compound & system & method & remark & result \\
\hline
amorphous HfO$_{2}$ with 6.7 OH per 100 Å² of surface & reaction [C4H9S]* + HfCp(OMe)3 → OMe* + [C4H9S]Hf(C5H5)(OMe)2 (HfCp(OMe)3 = (cyclopentadienyl)trimethoxohafnium) at a full inhibitor layer of butanethiol (bound by BuSH + OH* → C4H9S* + H2O; 3.3 per nm²), 1.19 nm² cell & rev-vdW-DF2//r2SCAN+rVV10 & not checked against measurements; one patch of a glass that a learned potential made & reaction energy (from the separated reactants to the separated products) 0.09 eV \\
F-terminated amorphous SiO$_{2}$ (4.1 F nm⁻²) & reaction Mo(PhEt)2 → Mo(PhEt)* + PhEt (Mo(PhEt)2 = bis(ethylbenzene)molybdenum), 1.45 nm² cell & rev-vdW-DF2//r2SCAN+rVV10 & not checked against measurements; a structure isn't fully relaxed; one patch of a glass that a learned potential made; the slab has a lower form & reaction energy (from the separated reactants to the separated products) 3.14 eV; reaction energy (from the separated reactants to the separated products, with the surface annealed) 2.68 eV \\
TiN(111) capped by 1 ML O in the next-layer N positions, with one in three O bearing H & reaction O-H* + Ru(C6H6)(chd) → O-Ru(chd)(C6H6·H)* (Ru(C6H6)(chd) = (benzene)(1,3-cyclohexadiene)ruthenium), 0.93 nm² cell & RPBE//r2SCAN+rVV10 & not checked against measurements & reaction energy (from the separated reactants to the adsorbed products) 2.29 eV \\
bare Cu(111) & reaction C8H18O3P* + H2 → OctPO3H2 + H* at a full inhibitor layer of octylphosphonic acid (bound by OctPO3H2 → PC8H18O3* + ½ H2; 5.4 per nm²), 1.48 nm² cell & r2SCAN+rVV10 & this method missed its lab check on layers' densities and losses; other bonds change too & reaction energy (from the separated reactants to the separated products) 1.65 eV; desorption energy of the gaseous product 1.27 eV \\